DFT results

[r2SCAN+rVV10] rhombohedral CoTaO3 in #148 (remark: doubtful): m_e* = 2.13 m0
[DFT-r2SCAN] rhombohedral ordered Sc0.6In0.4N in #166: m_e* = 0.64 m0
[DFT-r2SCAN] monoclinic ordered Ca2AuAs0.5P0.5 in #10 (remark: doubtful: the gap is so narrow that the bands may be inverted): m_e* = 0.23 m0
[r2SCAN+D3(BJ)] Ag3ScIn2Te6 in C2: m_e* = 0.30 m0
[TASK] monoclinic Sr2CAs2BrI in #8 (remark: doubtful): m_e* = 2.61 m0
[r2SCAN+D3(BJ)] rhombohedral TiSn2S3Se3 in #146 (remark: doubtful: the gap is so narrow that the bands may be inverted): m_e* = 0.55 m0
[AM05] cubic TaCoSi in #216: m_e* = 1.46 m0
[DFT-r2SCAN] monoclinic VNO in #14 (remark: doubtful): m_e* = 2.08 m0
[DFT-PBEsol] monoclinic SrMgTi2SnO8 in #8 (remark: doubtful): m_e* = 2.05 m0
[DFT-r2SCAN] KIrS2 in R3m: m_e* = 0.44 m0
[DFT-HSE06] cubic Ba2ScAuO6 in #225 (remark: doubtful): m_e* = 0.57 m0
[HSEsol] monoclinic Na3Tl2Br5 in #12 (remark: doubtful): m_e* = 0.76 m0
[HLE17] tetragonal ZnHfN2 in #122: m_e* = 0.74 m0
[DFT-r2SCAN] tetragonal LiAg3I4 in #121: m_e* = 0.26 m0
[DFT-PBEsol] orthorhombic MgGa2SnN4 in #25: m_e* = 0.11 m0
[DFT-r2SCAN] AgMgRhH6 in F-43m: m_e* = 0.58 m0
[DFT-HSE06] monoclinic Ba2La2O2Se2S in #12: m_e* = 0.64 m0
[HISS] monoclinic Sr2CaMoO6 in #12: m_e* = 1.00 m0
[rev-vdW-DF2] orthorhombic KCuS in #62: m_e* = 0.55 m0
[DFT-PBEsol] La2GaCu3O6 in C2/m (remark: doubtful: it relaxed to a cell whose proportions differ from the given one's by over 8%): m_e* = 0.82 m0
[DFT-PBEsol] monoclinic SrMgO4 in #5: m_e* = 1.32 m0
[DFT-r2SCAN] Bi2InO4F in C2/m: m_e* = 0.49 m0
[TASK] monoclinic Li2CdSnTe3Se in #8: m_e* = 0.32 m0
[rMS-RPBEl] tetragonal LuTeCl in #129: m_e* = 0.36 m0
[DFT-r2SCAN] orthorhombic ordered Cs0.25Rb0.75Br0.75I0.25 in #38: m_e* = 0.38 m0
[DFT (LDA)] BeCdZn2Se4 in Cm: m_e* = 0.11 m0
[DFT-r2SCAN] orthorhombic Pb2CdS3 in #71 (remark: doubtful): m_e* = 0.21 m0
[DFT-HSE06] monoclinic MgP2O6 in #12: m_e* = 0.46 m0
[SCAN] hexagonal NaZnP in #194 (remark: doubtful): m_e* = 0.16 m0
[DFT (LDA)] trigonal BaGaBi in #156 (remark: doubtful: the gap is so narrow that the bands may be inverted): m_e* = 0.33 m0
[DFT-r2SCAN] orthorhombic In2SbPS6 in #31: m_e* = 0.56 m0
[DFT-PBEsol] AgCdAsO4 in I-4: m_e* = 0.35 m0